Calculated properties

gaseous V(NtBu)Br3, name: tribromo(tert-butylimido)vanadium
functional: ωB97M-V//ωB97X-D3(BJ)
remark: not checked against measurements; the double hybrid and the other functionals disagree
IP_vert: 9.81 eV
vertical electron affinity (VEA): 2.67 eV
EA_adiab: 3.23 eV

gaseous Hf(CF3)(NMe2)3, name: tris(dimethylamido)(trifluoromethyl)hafnium
functional: ωB97M-V//ωB97X-D3(BJ)
remark: not checked against measurements
IP_vert: 8.41 eV
adiabatic IE with rearrangement upon ionization: 6.06 eV

gaseous B(CF3)2, name: bis(trifluoromethyl)boron
functional: CCSD(T)//ωB97X-D3(BJ)
remark: not checked against measurements
IP_vert: 10.53 eV
adiabatic IE with rearrangement upon ionization: 5.64 eV
vertical electron affinity (VEA): 1.69 eV

gaseous InBr3(NCMe), name: (acetonitrile)tribromoindium
functional: CCSD(T)//ωB97X-D3(BJ)
remark: not checked against measurements
IP_vert: 9.99 eV
IP_ad: 9.26 eV
vertical electron affinity (VEA): 0.29 eV
EA (adiabatic, anion made up of loosely associated fragments): 2.03 eV
VDE (anion optimizes to a loose complex of fragments): 3.79 eV

gaseous ScPhCl2, name: dichloro(phenyl)scandium
functional: PBE0-D3(BJ)//ωB97X-D3(BJ)
remark: not checked against measurements; an electronic state is unsure
IP_vert: 9.42 eV

gaseous Fe(CO)3(OH2), name: aquatricarbonyliron
functional: CCSD(T)//ωB97X-D3(BJ)
remark: not checked against measurements; spin-contaminated
IP_vert: 7.25 eV
vertical electron affinity (VEA): 0.46 eV

gaseous La(NHMe)3, name: tris(methylamido)lanthanum
functional: B2GP-PLYP-D3(BJ)//ωB97X-D3(BJ)
remark: not checked against measurements
IP_vert: 7.61 eV
adiabatic IE with rearrangement upon ionization: 6.92 eV
EA_adiab: 0.19 eV
vertical detachment energy of the anion: 0.31 eV

gaseous TePh2, name: diphenyltellurium
functional: PBE0-D3(BJ)//ωB97X-D3(BJ)
remark: not checked against measurements
IP_vert: 7.27 eV
IP_ad: 7.16 eV

gaseous SiMe3(StBu), name: (tert-butanethiolato)trimethylsilane
functional: CCSD(T)//ωB97X-D3(BJ)
remark: not checked against measurements
IP_vert: 8.52 eV
IP_ad: 8.22 eV

gaseous CoCp(chd), name: (1,3-cyclohexadiene)(cyclopentadienyl)cobalt
functional: ωB97M-V//ωB97X-D3(BJ)
remark: not checked against measurements; the double hybrid and the other functionals disagree
IP_vert: 6.67 eV
IP_ad: 6.23 eV

gaseous SiCl3(hfac), name: trichloro(hexafluoroacetylacetonato)silane
functional: ωB97M-V//ωB97X-D3(BJ)
remark: not checked against measurements
IP_vert: 10.78 eV
IP_ad: 10.10 eV
vertical electron affinity (VEA): 1.36 eV
EA_adiab: 2.83 eV
vertical detachment energy of the anion: 3.72 eV

gaseous ScEt3, name: triethylscandium
functional: PBE0-D3(BJ)//ωB97X-D3(BJ)
remark: not checked against measurements
IP_vert: 7.58 eV
IP_ad: 6.98 eV
adiabatic electron affinity (rearranged anion): 0.42 eV
VDE of the rearranged anion: 0.78 eV

gaseous NiCl2(NHMe2), name: dichloro(dimethylamine)nickel
functional: CCSD(T)//ωB97X-D3(BJ)
remark: not checked against measurements
IP_vert: 9.82 eV
vertical electron affinity (VEA): 1.94 eV
EA_adiab: 2.02 eV
vertical detachment energy of the anion: 2.20 eV

gaseous Hf(OMe)4(NMe3), name: tetramethoxo(trimethylamine)hafnium
functional: ωB97M-V//ωB97X-D3(BJ)
remark: not checked against measurements
IP_vert: 9.26 eV
adiabatic IP (cation fragments into a weakly bound complex): 7.76 eV

gaseous La(NH2)(OEt)2, name: amidodiethoxolanthanum
functional: CCSD(T)//ωB97X-D3(BJ)
remark: not checked against measurements
IP_vert: 8.39 eV
IP_ad: 7.44 eV
vertical electron affinity (VEA): 0.34 eV

gaseous MnCp(CO)(PH3), name: carbonyl(cyclopentadienyl)(phosphine)manganese
functional: r²SCAN-D4//ωB97X-D3(BJ)
remark: not checked against measurements; a ground state's spin is unsure; this method's vertical and adiabatic electronic energies are in an impossible order, so at least one is poor
IP_vert: 6.47 eV
IP_ad: 6.71 eV

gaseous GaMe3(py), name: trimethyl(pyridine)gallium
functional: r²SCAN-D4//ωB97X-D3(BJ)
remark: not checked against measurements
IP_vert: 8.11 eV
IP_ad: 7.21 eV
vertical electron affinity (VEA): 0.21 eV
EA_adiab: 0.68 eV
vertical detachment energy of the anion: 0.87 eV

gaseous Y(NMe2)3, name: tris(dimethylamido)yttrium
functional: B2GP-PLYP-D3(BJ)//ωB97X-D3(BJ)
remark: not checked against measurements
IP_vert: 7.41 eV
IP_ad: 6.83 eV
vertical electron affinity (VEA): 0.14 eV
EA_adiab: 0.45 eV
vertical detachment energy of the anion: 0.63 eV

gaseous Te(NH2)(OtBu), name: amido(tert-butoxo)tellurium
functional: CCSD(T)//ωB97X-D3(BJ)
remark: not checked against measurements
IP_vert: 7.99 eV
IP_ad: 7.63 eV
EA_adiab: 0.64 eV
vertical detachment energy of the anion: 2.10 eV

gaseous GaCl2(NC4H8), name: dichloro(pyrrolidino)gallium
functional: CCSD(T)//ωB97X-D3(BJ)
IP_vert: 8.80 eV

gaseous NbHEt4, name: tetraethylhydridoniobium
functional: r²SCAN-D4//ωB97X-D3(BJ)
remark: not checked against measurements
IP_vert: 7.96 eV
adiabatic IE with rearrangement upon ionization: 5.76 eV
vertical electron affinity (VEA): 0.11 eV
EA_adiab: 0.78 eV
vertical detachment energy of the anion: 1.11 eV

gaseous Si(NMe2)2(OH), name: bis(dimethylamido)(hydroxo)silicon
functional: CCSD(T)//ωB97X-D3(BJ)
remark: not checked against measurements
IP_vert: 6.81 eV
IP_ad: 5.37 eV
vertical electron affinity (VEA): 0.38 eV
EA_adiab: 1.13 eV
vertical detachment energy of the anion: 1.96 eV

gaseous TiCpBr2, name: dibromo(cyclopentadienyl)titanium
functional: CCSD(T)//ωB97X-D3(BJ)
remark: not checked against measurements; a large triples correction
IP_vert: 7.58 eV

gaseous S(OH)(OtBu), name: (tert-butoxo)(hydroxo)sulfur
functional: r²SCAN-D4//ωB97X-D3(BJ)
remark: not checked against measurements
IP_vert: 8.31 eV
IP_ad: 7.70 eV
adiabatic electron affinity (rearranged anion): 1.37 eV
VDE of the rearranged anion: 2.03 eV

gaseous Sc(OEt)3, name: triethoxoscandium
functional: r²SCAN-D4//ωB97X-D3(BJ)
remark: not checked against measurements
IP_vert: 8.26 eV
IP_ad: 8.30 eV
vertical electron affinity (VEA): 0.25 eV
EA_adiab: 0.40 eV
vertical detachment energy of the anion: 0.67 eV

gaseous SiMe3(iBu), name: isobutyltrimethylsilane
functional: CCSD(T)//ωB97X-D3(BJ)
remark: not checked against measurements
IP_vert: 9.89 eV
IP_ad: 8.85 eV

gaseous SiCl3(NEtMe), name: trichloro(ethylmethylamino)silane
functional: CCSD(T)//ωB97X-D3(BJ)
remark: not checked against measurements
IP_vert: 9.14 eV
IP_ad: 8.54 eV
EA_adiab: 0.13 eV
vertical detachment energy of the anion: 2.34 eV

gaseous PtCpMe3, name: (cyclopentadienyl)trimethylplatinum
functional: B2GP-PLYP-D3(BJ)//ωB97X-D3(BJ)
remark: not checked against measurements
IP_vert: 7.96 eV
IP_ad: 7.63 eV
adiabatic electron affinity (rearranged anion): 0.17 eV
VDE of the rearranged anion: 2.64 eV

gaseous CoCp(NH3), name: ammine(cyclopentadienyl)cobalt
functional: CCSD(T)//ωB97X-D3(BJ)
remark: not checked against measurements
IP_vert: 5.86 eV
IP_ad: 5.91 eV

gaseous Co(acac)(C2H4), name: (acetylacetonato)(ethylene)cobalt
functional: B2GP-PLYP-D3(BJ)//ωB97X-D3(BJ)
remark: not checked against measurements; spin-contaminated
IP_vert: 7.03 eV
IP_ad: 6.24 eV
EA_adiab: 0.69 eV
vertical detachment energy of the anion: 0.83 eV

gaseous Zr(NHMe)(NMe2)3, name: tris(dimethylamido)(methylamido)zirconium
functional: r²SCAN-D4//ωB97X-D3(BJ)
remark: not checked against measurements
IP_vert: 6.75 eV
IP_ad: 6.47 eV

gaseous AsMe2(NHtBu), name: (tert-butylamino)dimethylarsine
functional: B2GP-PLYP-D3(BJ)//ωB97X-D3(BJ)
remark: not checked against measurements
IP_vert: 8.34 eV
IP_ad: 7.36 eV